Task: estimate the vdW-DF-cx result for K2TeBr4I2 (C2/m, no. 12).
Answer: harmonic average of the effective mass of holes over crystal directions 1.496 m₀

Q: What does PBEsol give for Hf2MoPt (P4/mmm, no. 123)?
A: The DOS near EF (about ±0.4 eV) is 0.641 states/eV per atom.

Task: estimate the r²SCANh result for a Si-for-Bi substitution (site 2 of 3) in nevskite (bismuth monoselenide) (5.56% Si substitution) (remark: doubtful: a missing or small moment may come from starting with too little spin, or none).
Answer: net spin magnetization integrated over the cell 0.000 Bohr magnetons and max. atomic spin moment ms 0.000 Bohr magnetons

Task: estimate the LDA result for Sr2CaNAs (Imma, no. 74).
Answer: calculated maximum gap around the Fermi energy 0.276 eV and calculated E_gap (HOMO-LUMO) 0.276 eV